With r²SCAN+rVV10, we obtain for an interstitial Mn atom (Mn_i) in zinc-blende gallium(III) antimonide (remark: this charge state isn't settled) a Bader charge on Mn for defect charge state q = +2 of 0.88 e and a Bader charge on Mn for defect charge state q = +1 of 0.69 e.
With r²SCAN+rVV10, we obtain for a top Mn atom (originally bonded to 5 Cl) carrying 1 SCH3 (the surface has 1 Cl fewer) on (10-14) MnCl2 surface (surface unit cell of 1.58 nm²) a Bader net atomic charge (NAC) of Mn of 1.38 e, a combined Bader charge of the ligands of -0.57 e, an outward displacement Δz of the manganese atom of -0.01 angstrom, a shortest surface bond of the Mn atom of 2.39 angstrom and a number of unbroken bonds between the Mn atom and the surface of 4.